Calculated properties

AMSET without the carriers' screening of phonons (r²SCAN's bands fitted to HSE06's, with spin-orbit coupling) gives CdGaSbS (space group No. 160) a share of polar phonons in the pure crystal's scattering of electrons at 900 K of 95 %, a ratio of the best axis's peak power factor with electrons at 900 K by AMSET to the worst axis's at that doping of 1.5, a peak power factor with electrons at 900 K by AMSET along the best axis of 11.1 μW/(cm K²), a conductivity with 10¹⁹ electrons per cm³ at 900 K by AMSET of 166 S/cm and a mobility with 10¹⁹ electrons per cm³ at 900 K by AMSET of 104 cm²/(V s).

AMSET without the carriers' screening of phonons (r²SCAN's bands fitted to HSE06's, with spin-orbit coupling) gives zinc-blende CdS (space group F-43m) a share of polar phonons in the pure crystal's scattering of electrons at 900 K of 95 %, a ratio of the best axis's peak power factor with electrons at 900 K by AMSET to the worst axis's at that doping of 1.0, a peak power factor with electrons at 900 K by AMSET along the best axis of 4.0 μW/(cm K²), a conductivity with 10¹⁹ electrons per cm³ at 900 K by AMSET of 68 S/cm and a mobility with 10¹⁹ electrons per cm³ at 900 K by AMSET of 42 cm²/(V s).

AMSET without the carriers' screening of phonons (r²SCAN's bands fitted to HSE06's, with spin-orbit coupling) gives BaMg$_2$O$_3$ (space group No. 71) a share of polar phonons in the pure crystal's scattering of electrons at 900 K of 100 %, a ratio of the best axis's peak power factor with electrons at 900 K by AMSET to the worst axis's at that doping of 142.5, a peak power factor with electrons at 900 K by AMSET along the best axis of 5.6 μW/(cm K²), a conductivity with 10¹⁹ electrons per cm³ at 900 K by AMSET of 6 S/cm and a mobility with 10¹⁹ electrons per cm³ at 900 K by AMSET of 4 cm²/(V s).

AMSET without the carriers' screening of phonons (r²SCAN's bands fitted to HSE06's, with spin-orbit coupling) predicts that Cs$_2$SnSe$_3$ (space group No. 12) has a share of polar phonons in the pure crystal's scattering of electrons at 900 K of 98 %, a ratio of the best axis's peak power factor with electrons at 900 K by AMSET to the worst axis's at that doping of 7.4, a peak power factor with electrons at 900 K by AMSET along the best axis of 2.5 μW/(cm K²), a conductivity with 10¹⁹ electrons per cm³ at 900 K by AMSET of 1 S/cm and a mobility with 10¹⁹ electrons per cm³ at 900 K by AMSET of 1 cm²/(V s).

AMSET without the carriers' screening of phonons (r²SCAN's bands fitted to HSE06's, with spin-orbit coupling) gives chalcopyrite BeGeAs$_2$ a share of polar phonons in the pure crystal's scattering of electrons at 900 K of 91 %, a ratio of the best axis's peak power factor with electrons at 900 K by AMSET to the worst axis's at that doping of 1.1, a peak power factor with electrons at 900 K by AMSET along the best axis of 75.7 μW/(cm K²), a conductivity with 10¹⁹ electrons per cm³ at 900 K by AMSET of 129 S/cm and a mobility with 10¹⁹ electrons per cm³ at 900 K by AMSET of 80 cm²/(V s).

AMSET without the carriers' screening of phonons (r²SCAN's bands fitted to HSE06's, with spin-orbit coupling) gives BaMg$_2$S$_3$ (space group No. 71) a share of polar phonons in the pure crystal's scattering of electrons at 900 K of 99 %, a ratio of the best axis's peak power factor with electrons at 900 K by AMSET to the worst axis's at that doping of 2.5, a peak power factor with electrons at 900 K by AMSET along the best axis of 3.9 μW/(cm K²), a conductivity with 10¹⁹ electrons per cm³ at 900 K by AMSET of 9 S/cm and a mobility with 10¹⁹ electrons per cm³ at 900 K by AMSET of 6 cm²/(V s).

AMSET without the carriers' screening of phonons (r²SCAN's bands fitted to HSE06's, with spin-orbit coupling) predicts that Hg$_3$SeF$_4$ (space group No. 9) has a share of polar phonons in the pure crystal's scattering of electrons at 900 K of 97 %, a ratio of the best axis's peak power factor with electrons at 900 K by AMSET to the worst axis's at that doping of 1.2, a peak power factor with electrons at 900 K by AMSET along the best axis of 2.7 μW/(cm K²), a conductivity with 10¹⁹ electrons per cm³ at 900 K by AMSET of 11 S/cm and a mobility with 10¹⁹ electrons per cm³ at 900 K by AMSET of 7 cm²/(V s).

AMSET without the carriers' screening of phonons (r²SCAN's bands fitted to HSE06's, with spin-orbit coupling) gives La6UO12 (space group R-3) a share of polar phonons in the pure crystal's scattering of electrons at 900 K of 0.00 %, a ratio of the best axis's peak power factor with electrons at 900 K by AMSET to the worst axis's at that doping of 1.4, a peak power factor with electrons at 900 K by AMSET along the best axis of 0.0 μW/(cm K²), a conductivity with 10¹⁹ electrons per cm³ at 900 K by AMSET of 0.00 S/cm and a mobility with 10¹⁹ electrons per cm³ at 900 K by AMSET of 0.0 cm²/(V s).

AMSET without the carriers' screening of phonons (r²SCAN's bands fitted to HSE06's, with spin-orbit coupling) gives ferrielectric CIPS a share of polar phonons in the pure crystal's scattering of electrons at 900 K of 93 %, a ratio of the best axis's peak power factor with electrons at 900 K by AMSET to the worst axis's at that doping of 3.1, a peak power factor with electrons at 900 K by AMSET along the best axis of 4.3 μW/(cm K²), a conductivity with 10¹⁹ electrons per cm³ at 900 K by AMSET of 20 S/cm and a mobility with 10¹⁹ electrons per cm³ at 900 K by AMSET of 12 cm²/(V s).

AMSET without the carriers' screening of phonons (r²SCAN's bands fitted to HSE06's, with spin-orbit coupling) predicts that CaYO(BO$_3$) (space group No. 62) has a share of polar phonons in the pure crystal's scattering of electrons at 900 K of 99 %, a ratio of the best axis's peak power factor with electrons at 900 K by AMSET to the worst axis's at that doping of 15.2, a peak power factor with electrons at 900 K by AMSET along the best axis of 3.2 μW/(cm K²), a conductivity with 10¹⁹ electrons per cm³ at 900 K by AMSET of 5 S/cm and a mobility with 10¹⁹ electrons per cm³ at 900 K by AMSET of 3 cm²/(V s).

AMSET without the carriers' screening of phonons (r²SCAN's bands fitted to HSE06's, with spin-orbit coupling) predicts that InGa$_2$Te$_3$ (space group No. 12) has a share of polar phonons in the pure crystal's scattering of electrons at 900 K of 86 %, a ratio of the best axis's peak power factor with electrons at 900 K by AMSET to the worst axis's at that doping of 2.7, a peak power factor with electrons at 900 K by AMSET along the best axis of 25.7 μW/(cm K²), a conductivity with 10¹⁹ electrons per cm³ at 900 K by AMSET of 32 S/cm and a mobility with 10¹⁹ electrons per cm³ at 900 K by AMSET of 20 cm²/(V s).

AMSET without the carriers' screening of phonons (r²SCAN's bands fitted to HSE06's, with spin-orbit coupling) gives ScSb$_3$Te$_6$ (space group No. 166) a share of polar phonons in the pure crystal's scattering of electrons at 900 K of 97 %, a ratio of the best axis's peak power factor with electrons at 900 K by AMSET to the worst axis's at that doping of 12.9, a peak power factor with electrons at 900 K by AMSET along the best axis of 28.6 μW/(cm K²), a conductivity with 10¹⁹ electrons per cm³ at 900 K by AMSET of 22 S/cm and a mobility with 10¹⁹ electrons per cm³ at 900 K by AMSET of 13 cm²/(V s).